DFT results

Formula, Symmetry, System, Functional, Result
InCu3O2, R-3m, -, WC, electronic DOS in a window of about ±0.2 eV centered on the Fermi energy 0.074 states/eV per atom
Hf2CN(10-10) slab, No. 164, film thickness 10.9 Å, WC, electronic DOS in a window of about ±0.2 eV centered on the Fermi energy 0.486 states/eV per atom
titanium disulphide, No. 164, "two-dimensional crystal, N = 5 layers", PBE, electronic DOS in a window of about ±0.2 eV centered on the Fermi energy 0.169 states/eV per atom
C11b tungsten silicide(100) slab, -, film thickness 9.7 Å, optB88-vdW, electronic DOS in a window of about ±0.2 eV centered on the Fermi energy 0.549 states/eV per atom
MnP-type NiSi, Pnma, "(001) surface, 5.6 Å film", PBEsol, electronic DOS in a window of about ±0.2 eV centered on the Fermi energy 0.648 states/eV per atom
iridium platinum oxide (IrPtO4), No. 113, "(100) face, film thickness 6.9 Å", LDA, electronic DOS in a window of about ±0.2 eV centered on the Fermi energy 0.833 states/eV per atom
MnPtAs, F-43m, -, PBE, electronic DOS in a window of about ±0.2 eV centered on the Fermi energy 0.267 states/eV per atom; average electron speed at the Fermi level 6.367 10⁵ m/s; spin polarization ratio near the Fermi energy 89.55 %; maximum site-projected spin moment 3.749 μ_B
cadmium monoxide, No. 225, -, WC, electronic DOS in a window of about ±0.2 eV centered on the Fermi energy 0.041 states/eV per atom